formula; space group; case; theory; remark; net spin on all the Hf atoms [electrons]; net spin on all the La atoms [electrons]; net spin on all the O atoms [electrons]; net spin on all the Si atoms [electrons]
HfO2; Pca21; La on Hf's site next to Si on Hf's site, charge 0, spin 1/2, about C1 symmetry; DD-PBE0 on HSE06 geometries; "a lower, rearranged state exists; the electron may be partly the host's own"; -0.02; 0.01; 1.01; 0.00